DFT results

Formula & Symmetry & System & Method & Calculated smallest direct gap [eV] \\
\hline
Sc$_{5}$AlB$_{2}$N$_{8}$ & P3m1 & at p = 3 GPa & r2SCAN meta-GGA & 2.493 \\